Calculated properties

Compound; Space group; Case; Method; Remark; Result
Cd₅S₃Se₂; No. 8; -; RPBE+D3; -; theoretical smallest direct gap 0.913 eV
indium gallium zinc oxide InGaZnO₄; No. 160; +2% biaxial strain in the (0001) plane; MACE-MPA-0 (machine-learned potential); -; "energy relative to the unstrained cell 6.912 meV/atom; mean in-plane stress, positive in tension 4.391 GPa"
copper gallium tin oxide CuGaSn₂O₆; No. 146; -; PBEsol; doubtful; density of states within about 0.2 eV of the Fermi level 0.165 states/eV per atom
tungsten molybdenum nitride WMo₂N₃; No. 194; -; PBEsol; -; volume 9.9 Å³/atom